Simulation summary

LuTh2Si6 [P6/mmm]
functional: r2SCAN
theoretical density: 7.55 g/cm3
energy relative to the most stable decomposition products: 54 meV/atom
atomization energy per atom: 5.47 eV/atom
DOS at E_F: 0.43 per eV per atom